formula, space group, case, method, remark, result
clean β-Si3N4(0001) surface, -, "W atom (bonded to 4 N, and to 3 N of the surface) of intact adsorbed W(NtBu)2(NMe2)2, at a coverage of 0.67/nm²", r2SCAN+rVV10, "the surface is metastable, as it has a lower form; partly dissociated, with a bond stretched by over 18%", shortest W–N bond 1.77 Å; maximum W–N bond length 2.41 Å; shortest W(adsorbate)–N(surface) bond length 2.34 Å; W-N bond length to surface (max) 2.43 Å; vertical position with respect to the top non-H surface atom prior to adsorption 1.1 Å
amorphous SiO2 with a surface OH concentration of 4.1 per nm², -, "reaction O-H* + O-Ni(acac)* → (O)2Ni* + Hacac (later ligand exchange; following O-H* + Ni(acac)2 → O-Ni(acac)* + Hacac; the grafted Ni is bonded to one O, one OH and one Si of the surface), surface cell area 1.45 nm²", rev-vdW-DF2//r2SCAN+rVV10, r2SCAN+rVV10 missed its lab check on barriers; a second program differs on some of this step's energies; a spin crossing wasn't calculated; a structure isn't fully relaxed; one patch of a glass that a learned potential made, activation energy barrier (Ea) 0.75 eV; reverse barrier height with respect to the products in their adsorbed state 0.04 eV
"HfO2(001) (monoclinic, hydroxylated, 7.6 bridging OH/nm²)", -, "band of the O-H stretch of OH bonded to two Hf (one mode per cell) at the reacting site before the step O-H* + O-MoO2Cl* → (O)2MoO2* + HCl (earlier: MoO2Cl2 binds at O-H and loses Cl as HCl), 1.1 nm² supercell", DFT-PBEsol, not checked against measurements, IIR per cell (E ⊥ surface) 32 km/mol
OsSi, Pm-3m, "free-standing 0.94 nm diameter [111] nanowire, 28 atoms per repeat, as Os14Si14", RPBE on rescaled r2SCAN geometries, -, "g(EF), electronic density of states per atom at the Fermi level 0.941 states/(eV atom)"
"In-Ga-Zn oxide (amorphous, 2:3:1 metal atomic ratio)", -, "O atom (bonded to 1 In, 1 Ga and 1 Zn; 3.63 Å from the defect) at an O vacancy (charge +2; the missing O was bonded to 1 In and 2 Ga; nearest metals Ga at 1.9 Å, In at 2.0 Å, Ga at 2.2 Å, In at 2.9 Å and Ga at 3.6 Å)", DFT (r2SCAN), such values missed their lab check; a learned potential made the glass; includes a lasting rearrangement of the glass, ¹⁷O quadrupolar coupling constant C_Q 4.84 MHz; EFG asymmetry parameter η 0.07
Si dangling bond (backed by two N and one O) with an added OH near the Si2N2O/Si(001) interface, -, 3.4 Å into the a-Si2N2O from interface 2, hybrid DFT (HSE06), "one site in one model; the site was built around H, so may be tight; a lower structure may be missing; the passivant also bonds to other atoms; not checked against measurements", "OH binding energy (positive = bound) vs. the free radical, charge state 0 before and after 4.69 eV; binding energy of OH (positive for bound) referenced to the free OH radical, EF at the valence-band maximum of Si 2.90 eV; Eb relative to an isolated OH radical (positive if bound), EF at midgap of Si 3.46 eV; binding energy (positive if bound) relative to a free OH radical, Fermi level at the CBM of Si 4.03 eV"
polar orthorhombic (Pca21) Hf0.75Zr0.25O2 with Y on 12.5% of the cation sites and compensating vacancies on 3.12% of the O sites, -, "zero stress, single Hf21Zr7Y4O62 SQS, homogeneous polarization switching via the tetragonal phase", r2SCAN+rVV10, -, V‡ per cation site 33.87 Å3; computed band gap Eg (at the transition state) 4.4 eV
amorphous GaZnO_x (Ga/Zn = 5/1), -, "O atom (bonded to 3 Ga; 2.71 Å from the defect) at interstitial H (charge -1; as H on metal; nearest metals Ga at 1.6 Å, Ga at 2.7 Å, Ga at 3.2 Å, Ga at 3.2 Å and Zn at 3.4 Å)", DFT (r2SCAN), "not checked against measurements; a learned potential made the glass; usually not the lowest form at this charge; includes a lasting rearrangement of the glass; without the cell's charged background, about 0.2 eV higher per unit of positive charge; with the core hole its sign may differ", "initial-state O 1s binding energy relative to the average for oxygen in the defect-free film -0.80 eV; initial-state contribution to the O 1s binding energy shift, referenced to the same atom with no defect present -0.45 eV"
(2×1)-reconstructed Si(100) surface with each dimer atom capped by a single H, -, "band of the Hf-O stretch of O bonded to C and Hf (mixed with the O-C stretch of CH3 bonded to O; 2 modes per cell) at the reacting site after the step Si-H* + Hf(OMe)4 → Si-Hf(OMe)3* + MeOH, 1.2 nm² supercell", DFT-PBEsol, the product may have lower forms, average length of the bonds undergoing the stretching vibration 1.902 Å
a-SiC:H with 42 at.% H (modeled as Si40C44H60), -, "reaction Si-Si + H2S → Si-SH + H-Si of one molecule with one Si-Si bond, one 2.4 Å bond screened for low saddle-point energy, nearest neighbours 3 C plus 1 Si for the attacked Si and 3 C plus 1 Si for the leaving Si, whose remaining bonds lie 96°, 101° and 118° from this one", r2SCAN on r2SCAN+rVV10 geometries, not checked against measurements; the glass is a bond-switching model, initial-state energy (molecule next to the bond) referenced to the free gas and the bare glass 0.05 eV
"cubic rocksalt (B1) AlN with indium and lanthanum substituting 4.17% and 4.17% of the cations, respectively", -, "cell and ions relaxed to zero stress, single Al44In2La2N48 SQS cell", HSE06 on r2SCAN+rVV10 geometries, this method missed its lab check, computed band gap Eg (counting any defect levels) 4.9 eV
Ru(0001) with a quarter monolayer of atomic oxygen adsorbed at hcp hollows in a (2×2) arrangement, -, "F atom (in C4F5; bonded to C; F-C 1.39 Å; one of 3 alike) of reacted hexafluorobutadiene (split into F (on Ru) and C4F5 (on O and Ru)), at a coverage of 0.99/nm²", r2SCAN ΔSCF on r2SCAN+rVV10 geometries, not checked against measurements; other products may be lower, "core-level F 1s binding-energy shift (relative to F bonded to C in gaseous C4F6, a weighted mean over 6 such atoms, after adding the adsorbate-free surface's work function) -3.60 eV; initial-state part of the F 1s shift (relative to F bonded to C in gaseous C4F6, a weighted mean over 6 such atoms, after adding the adsorbate-free surface's work function) -0.81 eV; final-state (screening) part of the F 1s shift (relative to F bonded to C in gaseous C4F6, a weighted mean over 6 such atoms, after adding the adsorbate-free surface's work function) -2.79 eV"
C migration toward the surface in a ferromagnetic Ni(111) slab, -, "2.1 C/nm², most stable site at 2.15–4.3 Å depth → most stable site at depth ≤ 2.15 Å", RPBE + harmonic transition-state theory on rescaled rev-vdW-DF2 geometries and vibrations, the same calculation in rev-vdW-DF2 missed its lab check, common logarithm of the first-order rate constant (s⁻¹) at 200 °C -6.1; common logarithm of the first-order rate constant (s⁻¹) at 300 °C -2.7; common logarithm of the first-order rate constant (s⁻¹) at 400 °C -0.4
alpha-Al2O3, "R-3c, no. 167", "(N_O–Zr_Al) defect complex, charge -1, spin 1/2, about C1 symmetry, nucleus: Al with 6 O at 1.80 to 2.02 Å, 3.21 Å from the atom with the most spin", hybrid DFT (HSE06), -, quadrupole coupling constant CQ(²⁷Al) -4.76 MHz; EFG asymmetry parameter η 0.68; Voronoi spin population of the atom 0.007 electrons; PAW-sphere s spin population of the atom 0.001 electrons; p-orbital spin population in the atom's PAW sphere 0.001 electrons; Nd↑ − Nd↓ in the atom's PAW sphere 0.002 electrons
P-for-Si substitution at the NiSi2(111)/3C-SiC(111) coincidence-lattice interface with Si/Si terminations, -, "Si replaced by a solute atom 2.4 Å from the interface, coverage one solute per 1.13 nm², 9 and 13 surface cells matched, relative rotation 13.9°, SiC strained 2.9% and 2.9%", DFT (r2SCAN), "not checked against measurements; an idealized interface, with no sites tried inside the SiC", segregation energy relative to a substitutional site in bulk NiSi2 (negative = favorable segregation) 0.03 eV
intermediate of the gas-phase ligand exchange NbH3Cp2 + AlH3 → NbH4Cp + AlH2Cp, -, "in the singlet state, with the new bonds and those yet to be cleaved", ωB97X-D3(BJ), -, r(Nb–C) of the scissile bond 2.66 Å; bond order (Mayer) of the Nb–C bond broken on going from reactants to products 0.28; r(Al–H) of the scissile bond 1.74 Å; bond order (Mayer) of the Al–H bond broken on going from reactants to products 0.52; Nb-H internuclear distance for the bond formed in going from reactants to products 1.88 Å; MBO of the Nb–H bond that forms in the reaction 0.45